aqueous conversion of [Cd(OH)2(H2O)3] (distorted square pyramidal, singlet) to [Cd(OH)2(H2O)2] (seesaw, singlet), reaction balanced with liquid water; PBE0-D3(BJ)/SMD//B3LYP-D4 with no outer waters (remark: not checked against measurements); standard Gibbs energy change at 25 °C: -5.8 kJ/mol
interstitial O2 molecule in amorphous In-Ga-Zn oxide (In:Ga:Zn = 1:3:2), EF = E_CBM, with respect to O2(g), site bordering a void, geometry at charge 0: spin-triplet O2, both O atoms without metal bonds; r2SCAN meta-GGA (remark: a learned potential made the glass; not checked against measurements, and a related check on crystals missed; without dispersion; one site in one model); charged-state formation energy (q = 0): 0.42 eV; charged-state formation energy (q = -1): 0.40 eV; charged-state formation energy (q = -2): 0.16 eV